* Ho(NO3)3 (space group P21/c): r²SCAN+D4 density 3.67 g/cc, formation energy ΔE<sub>cp</sub> relative to the most competing phases -96 meV/atom
* CaAuZn (space group Pnma): r²SCAN density 7.94 g/cc, formation energy ΔE<sub>cp</sub> relative to the most competing phases -34 meV/atom, cohesive energy 2.99 eV per atom, DOS at the Fermi level 0.53 per eV per atom
* SnTh<sub>2</sub> (space group I4/mcm, No. 140): r²SCAN density 10.29 g/cc, cohesive energy 5.56 eV per atom, DOS at the Fermi level 0.658 per eV per atom
* InBaGe (space group P3m1, No. 156): r²SCAN density 5.66 g/cc, formation energy ΔE<sub>cp</sub> relative to the most competing phases 31 meV/atom, cohesive energy 3.38 eV per atom, DOS at the Fermi level 0.41 per eV per atom